{"compound": "LaInO3", "space_group": "P63/mmc", "system": "-3% uniaxial strain along [11-20]", "method": "GGA-PBEsol", "lowest ω_opt(Γ) (< 0 if imaginary) [1/cm]": 66.12, "orientationally averaged electronic relative permittivity εr,∞": 4.604, "n_avg (long-wavelength limit, mean over directions)": 2.146}